At the transition-state theory on r2SCAN+rVV10 level, the etch step (*O)2SiF2 + HF(g) → (*O)SiF3 + *OH (HF breaking the Si-O back bond, with a neighbouring group of the surface as the proton's relay; once the site has reacted with 1 HF) on α-cristobalite SiO2 (101) slab, NH2 coverage 4.9 nm⁻² (computational cell spanning 1.63 nm² in the surface plane) (remark: this method missed its lab check on barriers; the surface is metastable, as it has a lower form) shows a log₁₀[r(1 Torr, 250 °C)/s⁻¹] for reaction from the gas phase (r per free site) of 1.7, a log₁₀[r(1 Torr, 600 °C)/s⁻¹] for reaction from the gas phase (r per free site) of 1.7, a common logarithm of the rate coefficient in s⁻¹ for crossing the barrier from the adsorbed state at 25 °C of 1.2, a common logarithm of the rate coefficient in s⁻¹ for crossing the barrier from the adsorbed state at 250 °C of 5.6 and a common logarithm of the rate coefficient in s⁻¹ for crossing the barrier from the adsorbed state at 600 °C of 8.0.